At the rev-vdW-DF2 level, the reaction NH3* → NH2* + H* on Ru(0001) precovered with 1.3 chd per nm² (1.59 nm² cell, chd: 1,3-cyclohexadiene) (remark: this method missed its lab check on clean surfaces' barriers; the search may have missed a lower arrangement of the layer) shows a transition-state energy relative to the adsorbed reactant of 1.18 eV and a reverse activation barrier from the separately adsorbed products of 1.39 eV.